formula & symmetry & theory & theoretical band gap [eV] \\
\hline
rhombohedral Pt2PdGe4 (platinum palladium germanide) & R-3m, #166 & HISS & 0.00 \\